| Formula | Space group | System | Functional | Remark | Result |
|---|---|---|---|---|---|
| additional tungsten atom in the amorphous GeSe matrix | - | total charge +4, EF halfway between the band edges, sample mean over cells with the metal at each cell's lowest-energy site | PBEsol on r2SCAN geometries | not checked against measurements; a learned potential made the glass | solution energy with respect to elemental bulk W 2.14 eV; solution energy relative to a free tungsten atom -7.00 eV |
| NiSi2 | Fm-3m, #225 | Cr atom occupying a Si lattice site, chemical potentials bounded by the elemental phases or spontaneous vacancy formation, competing compounds not considered | optB86b-vdW on r2SCAN geometries | not checked against measurements | solution energy of Cr under Ni-rich conditions, relative to bulk Cr 0.00 eV; solution energy of Cr under Si-rich conditions, relative to bulk Cr 0.49 eV |
| TiC | Fm-3m | interstitial N, most stable site, N taken from N2 gas | PBEsol on rescaled r2SCAN geometries | not checked against measurements; the lowest interstitial has a host atom off its site, which may take a high barrier to reach; in the undisturbed crystal it would dissolve less, bind to vacancies much more strongly and perhaps move faster | energy of solution ΔE_sol (ZPE not included) 0.69 eV; energy of dissolution (r2SCAN ZPVE included) 0.72 eV |
| added silver atom in sp²-hybridized amorphous BN | - | total charge -1, EF halfway between the band edges, sample mean over cells with the metal at each cell's lowest-energy site | r²SCAN | not checked against measurements; the glass is a bond-switching model; the guest binds to a flaw of the glass in some cells; the glass settled further in some cells; charge or spin leaves the guest in some cells | solution energy with respect to elemental bulk Ag 2.14 eV; solution energy relative to a free silver atom -0.73 eV |
| one excess Co atom in hydrogenated a-SiCN at 21 at.% H | - | total charge +2, EF halfway between the band edges, sample mean over cells with the metal at each cell's lowest-energy site | r2SCAN+rVV10 on r2SCAN geometries | not checked against measurements; the glass is a bond-switching model; the guest binds to a flaw of the glass in some cells; the glass settled further in some cells | solution energy with respect to elemental bulk Co 2.32 eV; solution energy relative to a free cobalt atom -2.57 eV |
| W | Pm-3n, #223 | substitutional Ni dopant, lowest-energy inequivalent site | r²SCAN | not checked against measurements | Ni defect formation energy (reference: elemental bulk Ni) 0.66 eV |
| V2AlC | P63/mmc | O trapped at a vacancy of V, O next to 3 Al and 1 V, including the vacancy's formation, O taken from H2O with release of H2, removed V referred to the pure element | PBEsol on rescaled r2SCAN geometries | not checked against measurements | energy of solution ΔE_sol (ZPE not included) 3.05 eV; energy of dissolution (r2SCAN ZPVE included) 2.85 eV |
| Al2Cu | I4/mcm, #140 | Cd atom occupying a Cu lattice site | RPBE on r2SCAN geometries | not checked against measurements | defect formation energy of dissolved Cd, chemical potentials fixed by bulk Cd and bulk Cu 1.65 eV |